We ran DFT (PBEsol) on InAl4P3Sb2 in R3m (remark: doubtful) and found that its me* is 0.37 mₑ.